Computed values

We ran HSE12s on Mg3ZnN (space group Pm-3m) and found that its bulk modulus is 76 GPa. As measured, BaO (6-coordinated, Fm-3m) has a bulk modulus of 66.2 GPa. We ran MACE-MPA-0 (machine-learned potential) on BaO (space group F-43m) and found that its bulk modulus is 51 GPa. When Rh2Co3Ni (space group C2/m) is calculated with SevenNet-l3i5 (machine-learned potential), the bulk modulus is 223 GPa. When Al2SiZr (space group I4/mmm, no. 139) is calculated with PET-OMat-S (machine-learned potential), the bulk modulus is 113 GPa.